{"compound": "ZrPt3Ge4", "space_group": "Pm", "method": "MACE-MPA-0 (machine-learned potential)", "remark": "without LO-TO splitting", "highest Γ-point phonon frequency [cm^-1]": 218}
{"compound": "C12H12S4", "space_group": "P21/c, #14", "system": "pressure: 4 GPa", "method": "r2SCAN+D3(BJ)", "remark": "without LO-TO splitting", "highest Γ-point phonon frequency [cm^-1]": 3143}